hybrid DFT (HSE06) run on ZrSSe (010) surface (Pnma), 7.7 Å film finished: EA = 4.37 eV
DFT (PBEsol) run on ZnHg2Cd2S5 (100) surface (I-4m2), 4.0 Å film finished: EA = 4.02 eV
HISS run on Rb2Cd2OSe2 (C2/m), (010) surface, 4.3 Å film finished: EA = 1.16 eV
vdW-DF-cx run on TaCsSBr4 (100) surface (C2), 11.3 Å film finished: EA = 4.58 eV
DFT (PBEsol) run on CsRbH2Cl4 (I422), (100) surface, 14.3 Å film finished: EA = 1.70 eV
DFT (r2SCAN) run on LiAlTe2 (I-42d), (110) surface, 11.2 Å film finished: EA = 3.44 eV
hybrid DFT (HSE06) run on ZnSnSeTe (P63mc), nanosheet, 1 layer (remark: doubtful) finished: EA = 4.55 eV
hybrid DFT (HSE06) run on CsAsF4 (100) surface (C2), 15.2 Å film finished: EA = 1.48 eV
DFT (PBEsol) run on Ga5PAs4 (100) surface (I-4m2), 4.0 Å film finished: EA = 3.75 eV
DFT (PBEsol) run on Cd3Zn2S3Te2 (I-4m2), (100) surface, 6.3 Å film finished: EA = 4.12 eV
DFT (r2SCAN) run on ZnHg2CdS4 (11-20) surface (P3m1), 10.1 Å film finished: EA = 4.51 eV
r2SCAN+D3(BJ)-ATM run on SrCa2Te3 (Immm), (010) surface, 9.6 Å film finished: EA = 2.56 eV
vdW-DF2 run on Hf3PtS8, neutral Pt-on-Hf antisite (site 1 of 2) in a sheet, 36-atom cell finished: EA = 5.21 eV
MVS run on AsP3 (Cm), nanosheet, 4 layers (remark: doubtful) finished: EA = 5.18 eV
TASK run on barite-type TlO4Cl (001) surface, 7.5 Å film finished: EA = 0.77 eV
hybrid DFT (HSE06) run on ZnCd2Se3 (10-10) surface (P31m), 12.6 Å film finished: EA = 4.01 eV